Computed values

compound & space group & case & measured & method & remark & result \\
\hline
ScIn$_{3}$O$_{6}$ & No. 164 & - & - & SevenNet-0+D3(BJ) (machine-learned potential) & - & elastic constant C44 53.64 GPa; Poisson's ratio (Hill average) 0.361; longitudinal speed of sound in a polycrystal 6.038 km/s; transverse speed of sound in a polycrystal 2.814 km/s; elastic Debye temperature 396.9 K \\
RuNiGe$_{4}$ & No. 166 & - & - & MACE-MPA-0 (machine-learned potential) & - & elastic constant C44 26.20 GPa \\
InGa$_{2}$P$_{2}$As & No. 119 & - & - & GFN1-xTB (tight binding) & - & elastic constant C44 42.22 GPa \\
Zr$_{2}$HfCN$_{2}$ & No. 156 & - & - & PET-OMAD-S (machine-learned potential) & - & elastic constant C44 176.5 GPa \\
Li$_{3}$Ge & No. 225 & - & - & r²SCAN+D3(BJ) & - & elastic constant C44 49.09 GPa; Poisson's ratio (Hill average) 0.200 \\
MoTi2CN2 & P3m1 & - & - & PET-OMAD-S (machine-learned potential) & - & elastic constant C44 166.9 GPa; Poisson's ratio (Hill average) 0.277; longitudinal speed of sound in a polycrystal 8.287 km/s; transverse speed of sound in a polycrystal 4.606 km/s; elastic Debye temperature 717.6 K \\
ZrCuAl2 & P4/nmm & - & - & PET-OMat-S (machine-learned potential) & - & elastic constant C44 55.80 GPa; Poisson's ratio (Hill average) 0.275; longitudinal speed of sound in a polycrystal 5.661 km/s; transverse speed of sound in a polycrystal 3.154 km/s; elastic Debye temperature 408.7 K \\
TaWCN & No. 157 & - & - & PET-OMAD-S (machine-learned potential) & - & elastic constant C44 221.1 GPa; Poisson's ratio (Hill average) 0.233; longitudinal speed of sound in a polycrystal 6.441 km/s; transverse speed of sound in a polycrystal 3.798 km/s; elastic Debye temperature 571.8 K \\
Sr3HfZr2O9 & P4/mmm & - & - & CHGNet 0.3.0 (machine-learned potential) & - & elastic constant C44 49.78 GPa; Poisson's ratio (Hill average) 0.312; longitudinal speed of sound in a polycrystal 6.560 km/s; transverse speed of sound in a polycrystal 3.427 km/s; elastic Debye temperature 466.9 K \\
Pb$_{2}$Si$_{3}$C$_{5}$ & No. 160 & - & - & PET-OMAD-S (machine-learned potential) & - & elastic constant C44 61.77 GPa \\
CoAl$_{2}$ & No. 164 & - & - & EAM (force field) & doubtful: it relaxed to a cell whose proportions differ from the given one's by over 8% & elastic constant C44 41.36 GPa; Poisson's ratio (Hill average) 0.298; longitudinal speed of sound in a polycrystal 5.957 km/s; transverse speed of sound in a polycrystal 3.196 km/s; elastic Debye temperature 434.6 K \\
La$_{3}$YO$_{4}$Cl$_{4}$ & No. 107 & - & - & MACE-MPA-0 (machine-learned potential) & - & elastic constant C44 6.02 GPa; Poisson's ratio (Hill average) 0.365 \\
ordered GaTe$_{0.5}$Se$_{0.5}$ & No. 187 & - & - & SevenNet-0+D3(BJ) (machine-learned potential) & - & elastic constant C44 7.00 GPa \\
Mo2Co & I4/mcm & - & - & SevenNet-0 (machine-learned potential) & - & elastic constant C44 34.96 GPa; Poisson's ratio (Hill average) 0.424; longitudinal speed of sound in a polycrystal 5.347 km/s; transverse speed of sound in a polycrystal 1.947 km/s; elastic Debye temperature 271.8 K \\
NbHfO4 & P-4m2 & - & - & PET-OMat-S (machine-learned potential) & - & elastic constant C44 32.59 GPa; Poisson's ratio (Hill average) 0.309; longitudinal speed of sound in a polycrystal 5.502 km/s; transverse speed of sound in a polycrystal 2.890 km/s; elastic Debye temperature 431.1 K \\
Tl$_{3}$As$_{5}$O$_{9}$ & No. 157 & - & - & SevenNet-l3i5 (machine-learned potential) & - & elastic constant C44 2.09 GPa; Poisson's ratio (Hill average) 0.240; longitudinal speed of sound in a polycrystal 1.225 km/s; transverse speed of sound in a polycrystal 0.716 km/s; elastic Debye temperature 83.66 K \\
ordered ZnS$_{0.5}$Se$_{0.5}$ & No. 115 & - & - & PET-OMat-S+D3(BJ) (machine-learned potential) & - & elastic constant C44 42.27 GPa; Poisson's ratio (Hill average) 0.307; longitudinal speed of sound in a polycrystal 4.807 km/s; transverse speed of sound in a polycrystal 2.534 km/s; elastic Debye temperature 305.7 K \\
Ba$_{2}$AlNbO$_{6}$ & No. 123 & - & - & MACE-MPA-0 (machine-learned potential) & - & elastic constant C44 107.4 GPa \\
CsCl-type MgAg & - & - & C44 = 51.7 GPa (beta', single crystal, 77 K) & SCAN & - & elastic constant C44 56.63 GPa; Poisson's ratio (Hill average) 0.291; longitudinal speed of sound in a polycrystal 4.526 km/s; transverse speed of sound in a polycrystal 2.458 km/s; elastic Debye temperature 314.4 K \\
ZrNbN$_{2}$ & No. 156 & - & - & PET-MAD-S 1.6 (machine-learned potential) & - & elastic constant C44 155.4 GPa \\
CdHgTe2 & P3m1 & - & - & Stillinger-Weber (force field) & - & elastic constant C44 15.42 GPa; Poisson's ratio (Hill average) 0.322; longitudinal speed of sound in a polycrystal 3.059 km/s; transverse speed of sound in a polycrystal 1.566 km/s; elastic Debye temperature 161.5 K \\
WCo & No. 187 & using the WRu cell parameters & - & SevenNet-0 (machine-learned potential) & - & elastic constant C44 9.92 GPa; Poisson's ratio (Hill average) 0.436 \\
CrTi$_{3}$MoN$_{5}$ & No. 107 & - & - & PET-OMat-S (machine-learned potential) & not the ground state & elastic constant C44 52.34 GPa; Poisson's ratio (Hill average) 0.326; longitudinal speed of sound in a polycrystal 8.041 km/s; transverse speed of sound in a polycrystal 4.088 km/s; elastic Debye temperature 643.1 K \\
TiW3CN3 & P3m1 & - & - & PET-OMat-S (machine-learned potential) & - & elastic constant C44 125.2 GPa; Poisson's ratio (Hill average) 0.276; longitudinal speed of sound in a polycrystal 6.465 km/s; transverse speed of sound in a polycrystal 3.595 km/s; elastic Debye temperature 547.0 K \\
Pd$_{5}$CaSe & No. 123 & - & - & MACE-MPA-0 (machine-learned potential) & - & elastic constant C44 34.22 GPa; Poisson's ratio (Hill average) 0.347; longitudinal speed of sound in a polycrystal 3.982 km/s; transverse speed of sound in a polycrystal 1.926 km/s; elastic Debye temperature 247.3 K \\
Hf$_{2}$Nb$_{3}$N$_{5}$ & No. 166 & - & - & PET-MAD-S 1.6 (machine-learned potential) & - & elastic constant C44 159.2 GPa; Poisson's ratio (Hill average) 0.302; longitudinal speed of sound in a polycrystal 5.964 km/s; transverse speed of sound in a polycrystal 3.175 km/s; elastic Debye temperature 471.9 K \\
Pd$_{2}$Ni$_{2}$GeSi & No. 174 & - & - & SevenNet-l3i5 (machine-learned potential) & - & elastic constant C44 54.61 GPa \\
Ba$_{2}$ZrSnO$_{6}$ & No. 123 & - & - & SevenNet-l3i5+D3(BJ) (machine-learned potential) & - & elastic constant C44 85.82 GPa; Poisson's ratio (Hill average) 0.244; longitudinal speed of sound in a polycrystal 6.494 km/s; transverse speed of sound in a polycrystal 3.778 km/s; elastic Debye temperature 508.4 K \\
Zr$_{3}$Ge$_{3}$N$_{8}$ & No. 146 & - & - & SevenNet-0 (machine-learned potential) & - & elastic constant C44 45.68 GPa; Poisson's ratio (Hill average) 0.394; longitudinal speed of sound in a polycrystal 6.071 km/s; transverse speed of sound in a polycrystal 2.535 km/s; elastic Debye temperature 354.1 K \\
Ru2Co5Ni & P4/mmm & - & - & PET-OMat-S (machine-learned potential) & - & elastic constant C44 162.8 GPa; Poisson's ratio (Hill average) 0.245; longitudinal speed of sound in a polycrystal 5.679 km/s; transverse speed of sound in a polycrystal 3.299 km/s; elastic Debye temperature 481.6 K \\
ordered AlP$_{0.5}$As$_{0.5}$ & No. 160 & - & - & MACE-MPA-0 (machine-learned potential) & - & elastic constant C44 34.74 GPa; Poisson's ratio (Hill average) 0.312; Vickers hardness (empirical estimate) 5.891 GPa; longitudinal speed of sound in a polycrystal 6.874 km/s; transverse speed of sound in a polycrystal 3.591 km/s; elastic Debye temperature 427.3 K \\
EuZn$_{2}$CSe & No. 156 & - & - & MACE-MPA-0 (machine-learned potential) & - & elastic constant C44 37.11 GPa \\